crystal  system  theory  remark  segregation energy relative to a substitutional site in bulk CuAl₂ (negative = favorable segregation) [eV]
Si_Cu at the Al-terminated θ-CuAl₂(001)/N-terminated WC-type TaN(0001) coincidence interface  solute on the most open Cu site, one per 1.08 nm², 3:15 cell match, 15° rotation, TaN strain 0.1% and -3.7%  DFT (r2SCAN)  not checked against measurements; an idealized interface, with no sites tried inside the TaN  -0.21
θ-CuAl₂ with Ta substituted on Al sites at the (112)[1-10] symmetric tilt grain boundary  Al substitutional site, 3.1 Å off the boundary plane, 1 solute/0.83 nm²  DFT (r2SCAN)  not checked against measurements  -0.17